Computed values

- AgPtTa3W3 [Pmmm]: rev-vdW-DF2 DOS near EF (about ±0.2 eV) 0.813 states/eV per atom
- Sn2S2SeTe [P3m1], +2% equibiaxial strain in (0001): LDA average volume per atom 25 Å³/atom